Computed values

When PbCd4Te2Se3 (Cm) is calculated with r²SCAN, the hole eff. mass (directional harmonic avg.) is 1.251 m_0 and the maximum zone-centre phonon frequency ω_max of the modelled cell is 192.5 cm^-1.

We ran r²SCAN on Sr2CaSnTe4 (P2/m, no. 10) and found that its low-frequency dielectric constant is 22.7.

We ran PBEsol on TaNb3C2N2 (P3m1) and found that its bulk modulus K is 315 GPa.

When Sc2ZrZn (P4/mmm) is calculated with HSE06, the density of states N(E) averaged over approximately E_F ± 0.2 eV is 0.763 states/eV per atom, the modulus of rigidity (Hill average) is 49.76 GPa, the Hill-averaged Young's modulus is 122.3 GPa, the C11 is 131.6 GPa, the C12 is 37.83 GPa and the C13 is 56.73 GPa.

We ran optB86b-vdW on Sc3HfZr2Ru6 (Immm, no. 71) (remark: doubtful: it includes the strain energy of another functional's geometry) and found that its formation energy is -0.67 eV atom⁻¹.

We ran PBEsol on Ni6InSb (P-6m2) and found that its softest optical mode frequency at q = 0 (negative if unstable) is 101.2 cm^-1.

We ran HSE06 on MoPt2Co (P4/mmm, no. 123) and found that its bulk modulus K is 231 GPa.

We ran PBEsol+DMFT on PtNi (R-3m, no. 166) ((11-20)-plane biaxial strain: -1%) and found that its maximum long-time d-shell magnetic moment in the paramagnetic phase is 0.503 μB, its maximum short-time (τ = 0) d-shell moment is 1.053 μB and its QP mass enhancement is 2.288.

When VAl (P21/m, no. 11) is calculated with r²SCAN+rVV10+SOC, the formation energy is -0.28 eV atom⁻¹.

When Hf3TaO (Pm-3m, no. 221) (uniaxial strain ∥ [110]: +3%) is calculated with r²SCAN+SOC, the average volume per atom is 17.7 Å^3/atom.

When LaMg2Zn2 (I4/mmm, no. 139) is calculated with MS2, the density of states N(E) averaged over approximately E_F ± 0.2 eV is 0.851 states/eV per atom.

When SrZrAsPO8 (Cm, no. 8) is calculated with r²SCAN (remark: doubtful), the hole eff. mass (directional harmonic avg.) is 4.944 m_0.

We ran WC on Al3NPSb (P3m1, no. 156) (remark: doubtful: it includes the strain energy of another functional's geometry) and found that its formation energy is -0.29 eV atom⁻¹.

We ran HSEsol on Ba2RuInO6 (Fm-3m, no. 225) (remark: not the ground state; without LO-TO splitting) and found that its highest-frequency Γ mode without LO–TO splitting is 811 cm^-1.

We ran HSE06 on Ba2Ga4Se3STe4 (Pm, no. 6) (remark: doubtful: it includes the strain energy of another functional's geometry) and found that its BaGa2Se2Te2–BaGa2S2Te2 mixing energy (Cccm endmembers as reference) is 0.065 meV/atom.

We ran r²SCAN+D3(BJ)-ATM on CaPdGaGe (R3m, no. 160) and found that its theoretical E_g is 0.00 eV.

We ran mBJ on RbNa2TeH (P4/mmm, no. 123) and found that its electron effective mass m* is 0.52 m_0.

When PtN2O2 (R-3m, no. 166) is calculated with LDA (remark: doubtful: it relaxed to a cell whose proportions differ from the given one's by over 8%), the electron effective mass m* is 3.56 m_0.

When Zr2PdNi3Al2 (P3m1) is calculated with optB86b-vdW, the density of states N(E) averaged over approximately E_F ± 0.2 eV is 0.679 states/eV per atom.

When HfV2AlIn3 (Fmm2, no. 42) is calculated with r²SCAN, the average volume per atom is 18.3 Å^3/atom.

We ran rev-vdW-DF2 on Zr5CN4 (P-6m2, no. 187) and found that its density of states N(E) averaged over approximately E_F ± 0.2 eV is 0.653 states/eV per atom.

When tellurium (Te) (C2, no. 5) is calculated with PBEsol, the lattice parameter along the a axis is 7.473 angstrom, the b-axis length is 4.312 angstrom, the lattice parameter c is 5.959 angstrom, the density is 6.620 g/cm^3, the mean nearest-neighbour distance is 2.912 angstrom and the Te–neighbour distance averaged over the 2 closest atoms is 2.913 angstrom. Experiment gives Te (amorphous) a density of 6 g/cm³ (293 K).

When LuIn6GaN8 (P3m1, no. 156) is calculated with PET-OMAD-S (machine-learned potential), the average volume per atom is 15.1 Å^3/atom.

When K3Ag3P2 (R-3m, no. 166) is calculated with PBEsol (remark: doubtful), the mean high-frequency relative permittivity is 8.033 and the n_∞ (orientational average) is 2.834.